[r2SCAN meta-GGA] Ca2Pt12Si7 (space group P-3, No. 147): critical shear strain γc at peak stress = 35 %, ideal shear strength on the (001) plane along the a axis = 7.08 GPa
[r2SCAN meta-GGA] Ca3Si4 (space group P63/m, No. 176): critical shear strain γc at peak stress = 22 %, ideal shear strength on the (001) plane along the a axis = 6.97 GPa
[r2SCAN meta-GGA] HfAl4C4 (space group P-3m1, No. 164): critical shear strain γc at peak stress = 20 %, ideal shear strength on the (001) plane along the a axis = 20.08 GPa
[r2SCAN meta-GGA] ZrTa2N (space group P4/nmm, No. 129): critical shear strain γc at peak stress = 30 %, ideal shear strength on the (001) plane along the a axis = 19.68 GPa
[r2SCAN meta-GGA] ZrTaC2 (space group R-3m): critical shear strain γc at peak stress = 25 %, ideal shear strength on the (001) plane along the a axis = 36.0 GPa
[r2SCAN meta-GGA] CaPt2Si (space group P6222, No. 180): critical shear strain γc at peak stress = 25 %, ideal shear strength on the (001) plane along the a axis = 6.11 GPa
[r2SCAN meta-GGA] GdThBi2 (space group R-3m): critical shear strain γc at peak stress = 20 %, ideal shear strength on the (001) plane along the a axis = 5.59 GPa
[r2SCAN meta-GGA] ZrTa2B6 (space group P6/mmm): critical shear strain γc at peak stress = 30 %, ideal shear strength on the (001) plane along the a axis = 37.1 GPa